| compound | symmetry | method | formation energy [eV per atom] |
|---|---|---|---|
| Rb2ZrClI3Br2 | Cm | LDA | -1.85 |